{"formula": "PdNi", "sg": "C2/m", "case": "(001) surface, 4.3 Å film", "xc": "WC", "remark": "doubtful: it includes the strain energy of another functional's geometry", "specific surface energy [J m-2]": 2.22}
{"formula": "CuAuY₂Si₂", "sg": "P6̄m2", "case": "(112̄0) facet, 6.3 Å film", "xc": "r2SCAN", "specific surface energy [J m-2]": 1.62}
{"formula": "BiAlS₂", "sg": "R3̄m", "case": "(112̄0) facet, 5.2 Å film", "xc": "r2SCAN", "specific surface energy [J m-2]": 0.51}
{"formula": "NbTiGe", "sg": "P4/nmm", "case": "(100) facet, 10.8 Å film", "xc": "WC", "remark": "doubtful: it includes the strain energy of another functional's geometry", "specific surface energy [J m-2]": 2.42}
{"formula": "AlTiZrSc", "sg": "P4/nmm", "case": "(100) facet, 6.2 Å film", "xc": "r2SCAN+SOC", "specific surface energy [J m-2]": 1.65}
{"formula": "Hf2TiN", "sg": "Immm", "case": "(010) surface, 8.1 Å film", "xc": "r2SCAN", "specific surface energy [J m-2]": 2.01}
{"formula": "Zr₂Sc₂O₇", "sg": "C2/m", "case": "(010) facet, 13.3 Å film", "xc": "HSE06", "specific surface energy [J m-2]": 1.09}
{"formula": "AlY₃", "sg": "Pm3̄m", "case": "(311) facet, 8.5 Å film", "xc": "PET-MAD-S 1.6 (machine-learned potential)", "specific surface energy [J m-2]": 1.19}